Simulation summary

LiMnO2 (Pmmn) by r2SCAN+U -> relative volume increase over the lattice with all lithium extracted 16.0 %, mean deinsertion voltage from the starting composition to the Li-free host 3.74 V, average binding energy of the Li atoms 3.74 eV/atom, energy above competing phases after complete Li removal 193 meV atom⁻¹, energy above hull (E_hull) of the Li-free host framework 193 meV atom⁻¹